DFT results

Formula & Space group & System & Method & Remark & Highest Γ-point phonon frequency [1/cm] \\
\hline
InSc3Cd2O8 & R-3m, #166 & ε_biax = -3.6% in the (0001) plane & r2SCAN+D3(BJ) & without LO-TO splitting & 671 \\